Simulation summary

r2SCAN on rescaled RPBE geometries run on Co in P63/mmc, C trapped at a vacancy, ferromagnetic, vacancies in equilibrium, under 1 bar each of CH4 and H2, if no compound forms (remark: not checked against measurements; this functional tends to overestimate metals' moments) finished: log₁₀ solubility of C (C/host atomic ratio) at 100 °C = -42.6, log₁₀ solubility of C (C/host atomic ratio) at 400 °C = -20.9, log₁₀ solubility of C (C/host atomic ratio) at 800 °C = -10.6